With the free ion's multiplets, we obtain for Sm6Ge2RuS14 in P3 a free f ion's effective moment at 300 K of 1.6 μB.
Calculations on Dy2O2(CN2) in P-3m1 with the free ion's multiplets yield a free f ion's effective moment at 300 K of 10.6 μB.